DFT results

| Formula | System | Theory | Remark | Result |
|---|---|---|---|---|
| isolated neutral Be–Ru atom pair | lowest electronic state found, unrestricted calculation | scalar-relativistic Hartree-Fock | unlike r2SCAN's | net unpaired electron count at an internuclear distance of 1 Å 2; net unpaired electron count at an internuclear distance of 1.8 Å 4 |
| an isolated pair of neutral Mg and Y atoms | lowest electronic state found, spin-unrestricted | scalar-relativistic CCSD(T) | less sure, as one determinant describes the pair poorly; unlike r2SCAN's | net unpaired electron count at an internuclear distance of 1.5 Å 1; net unpaired electron count at an internuclear distance of 1.8 Å 3; net unpaired electron count at an internuclear distance of 2 Å 3; net unpaired electron count at an internuclear distance of 2.2 Å 3; net unpaired electron count at an internuclear distance of 2.6 Å 1 |
| an isolated pair of neutral Ne and Mg atoms | lowest electronic state found, spin-unrestricted | scalar-relativistic Hartree-Fock | unlike r2SCAN's | net unpaired electron count at an internuclear distance of 0.1 Å 4 |
| isolated neutral Fe–Sr atom pair | lowest electronic state found, unrestricted calculation | scalar-relativistic CCSD(T) | unlike r2SCAN's | net unpaired electron count at an internuclear distance of 0.5 Å 0.00; net unpaired electron count at an internuclear distance of 2.2 Å 4 |
| isolated neutral F–Mg atom pair | lowest electronic state found, unrestricted calculation | scalar-relativistic CCSD(T) | unlike r2SCAN's | net unpaired electron count at an internuclear distance of 0.1 Å 1; net unpaired electron count at an internuclear distance of 0.3 Å 1; net unpaired electron count at an internuclear distance of 0.35 Å 1; net unpaired electron count at an internuclear distance of 0.4 Å 1 |
| isolated neutral Cu–Ru atom pair | lowest electronic state found, unrestricted calculation | scalar-relativistic r2SCAN | - | net unpaired electron count at an internuclear distance of 0.3 Å 1; net unpaired electron count at an internuclear distance of 0.35 Å 1; net unpaired electron count at an internuclear distance of 0.4 Å 1; net unpaired electron count at an internuclear distance of 0.45 Å 1; net unpaired electron count at an internuclear distance of 0.5 Å 1; net unpaired electron count at an internuclear distance of 0.6 Å 1 |
| isolated neutral Mg–Sr atom pair | lowest electronic state found, unrestricted calculation | scalar-relativistic ωB97M-V | unlike r2SCAN's | net unpaired electron count at an internuclear distance of 0.7 Å 2; net unpaired electron count at an internuclear distance of 0.8 Å 2; net unpaired electron count at an internuclear distance of 0.9 Å 2; net unpaired electron count at an internuclear distance of 1 Å 2; net unpaired electron count at an internuclear distance of 2.6 Å 0.00; net unpaired electron count at an internuclear distance of 2.8 Å 0.00 |
| isolated Ni⁰–Ni⁰ atom pair | lowest electronic state found, unrestricted calculation | scalar-relativistic Hartree-Fock | unlike r2SCAN's | net unpaired electron count at an internuclear distance of 1.5 Å 4; net unpaired electron count at an internuclear distance of 1.6 Å 4; net unpaired electron count at an internuclear distance of 1.8 Å 4; net unpaired electron count at an internuclear distance of 2 Å 4 |